Compound & Symmetry & Case & Method & Remark & Lowest resonant phonon-scattering frequency (sharp or broad, from the scattering phase shifts) [THz] \\
\hline
monoclinic ZrO2 & P21/c & H on O's site, threefold O site, charge -1 & HSE06 (partly with r²SCAN force constants) + T-matrix & not checked against measurements; the defect's scattering is probably a little low; a charged defect's resonance can depend on the cell's size; the change in the bonds probably reaches beyond the atoms calculated; the host's anharmonic force constants fit less well than usual & 6.6 \\
3C-silicon carbide & - & Rh substitutional on Si, charge +1 & r²SCAN + T-matrix & not checked against measurements; the defect's scattering is probably a little low; a charged defect's resonance can depend on the cell's size & 4.6 \\
MgO & Fm-3m & Sr on Mg's site, neutral & PBEsol (partly with r²SCAN force constants) + T-matrix & not checked against measurements & 5.0 \\
zinc-blende boron nitride & - & Sb substitutional on B, charge +2 & PBEsol (partly with r²SCAN force constants) + T-matrix & not checked against measurements; the defect's scattering is probably a little low; a charged defect's resonance can depend on the cell's size; from a small supercell, whose images affect the defect strongly & 5.4 \\